{"formula": "ordered GaTe0.5Se0.5", "sg": "R3m, No. 160", "case": "under -1% of biaxial strain in the (0001) plane (on the ordered crystal's own axes)", "xc": "PBE+D3(BJ)", "lattice constant a [Å]": 3.899, "lattice constant c [Å]": 24.49}